{"formula": "amorphous oxide with a metal composition of In:Ga:Zn = 2:1:2", "case": "Zn atom (neighbours O at 1.93, 1.96 and 2.05 Å; H at 1.64 Å; nearest metal In at 2.91 Å; 1.64 Å from the defect) at an O vacancy holding two H (charge 0; as two H on metals; the missing O was bonded to 3 In and 1 Zn; nearest metals In at 2.0 Å, Zn at 2.1 Å, In at 2.2 Å, In at 2.3 Å and Zn at 3.6 Å)", "xc": "DFT (r2SCAN)", "remark": "such values missed their lab check; a learned potential made the glass", "zinc-67 quadrupolar coupling C_Q [MHz]": 23.4, "EFG tensor asymmetry": 0.09}
{"formula": "amorphous Ga-Zn oxide (Ga:Zn = 1:1)", "case": "Zn atom (bonded to 4 O; 3.91 Å from the defect) at interstitial H (charge -1; as H on metal; nearest metals Zn at 1.6 Å, Zn at 1.6 Å, Ga at 2.7 Å, Ga at 3.0 Å and Ga at 3.4 Å)", "xc": "DFT (r2SCAN)", "remark": "such values missed their lab check; a learned potential made the glass; usually not the lowest form at this charge; includes a lasting rearrangement of the glass", "zinc-67 quadrupolar coupling C_Q [MHz]": 12.5, "EFG tensor asymmetry": 0.12}
{"formula": "amorphous In-Ga-Zn oxide (In:Ga:Zn = 1:3:6)", "case": "Zn atom (bonded to 4 O; 3.04 Å from the defect) at interstitial H (charge +1; as a hydroxyl; nearest metals Ga at 2.5 Å, Zn at 2.6 Å, In at 3.0 Å, Zn at 3.0 Å and Zn at 3.1 Å)", "xc": "HSE06 on r2SCAN geometries", "remark": "such values missed their lab check; a learned potential made the glass", "zinc-67 quadrupolar coupling C_Q [MHz]": -25.2}
{"formula": "In-Zn-O in the amorphous phase (In:Zn at. ratio 1:5)", "case": "Zn atom (neighbours O at 1.97, 1.98 and 2.01 Å; H at 1.58 Å; nearest metal Zn at 2.72 Å; 1.58 Å from the defect) at interstitial H (charge -1; as H on metal; nearest metals Zn at 1.6 Å, Zn at 1.8 Å, Zn at 2.2 Å, Zn at 3.3 Å and Zn at 3.3 Å)", "xc": "DFT (r2SCAN)", "remark": "such values missed their lab check; a learned potential made the glass; usually not the lowest form at this charge; includes a lasting rearrangement of the glass", "zinc-67 quadrupolar coupling C_Q [MHz]": -19.2, "EFG tensor asymmetry": 0.34}